First-principles data

Calculations on tetragonal CdF2I2K2(001) (I4/mmm) with band alignment (HSE06, as a correction to r2SCAN+rVV10) yield a limiting barrier from CdTe by HSE06 of 0.96 eV, a barrier for electrons from CdTe by HSE06 of 0.96 eV and a barrier for holes from CdTe by HSE06 of 1.22 eV.
With band alignment (HSE06, as a correction to r2SCAN+rVV10), we obtain for the (201) surface of SrSn2Br6 (C2/m) a limiting barrier from CdTe by HSE06 of 0.45 eV, a barrier for electrons from CdTe by HSE06 at the most stable face of 0.45 eV and a barrier for holes from CdTe by HSE06 at the most stable face of 1.45 eV.